{"formula": "Cu2InGaO4", "sg": "P-3m1", "xc": "DFT (PBE)", "bulk modulus B [GPa]": 130}
{"formula": "Sc2TaNbO8", "sg": "P2", "xc": "DFT (r2SCAN)", "enthalpy of formation [eV/atom]": -3.46}
{"formula": "Sr2MgReS6", "sg": "I4/m", "xc": "MACE-MPA-0 (machine-learned potential)", "remark": "doubtful: it relaxed to a cell whose proportions differ from the given one's by over 8%", "bulk modulus B [GPa]": 66}
{"formula": "γ-Si3N4", "sg": "Fd-3m", "xc": "MACE-MPA-0 (machine-learned potential)", "energy relative to the I-43d phase [meV atom⁻¹]": 33.04}